First-principles data

Compound, Space group, Case, Method, Calculated band gap with all the Li removed [eV]
triclinic Li1 O6 V3, "P1, triclinic", element: Li, r2SCAN+U+rVV10, 0.44